DFT results

* CuInP2S6-type monolayer CuInP2S6, at +4% biaxial strain, uniform polarization reversal at fixed lattice, starting with the dipole pointing up, s is the path length over all atoms: r2SCAN+rVV10 (remark: not checked against measurements) height of the mobile cation above the layer's middle at s = 0.36 Å 1.14 Å, height of the mobile cation above the layer's middle at s = 0.79 Å 0.78 Å, height of the mobile cation above the layer's middle at s = 1.22 Å 0.48 Å, height of the mobile cation above the layer's middle at s = 1.55 Å 0.35 Å, height of the mobile cation above the layer's middle at s = 2.04 Å 0.18 Å, height of the mobile cation above the layer's middle at s = 2.34 Å 0.00 Å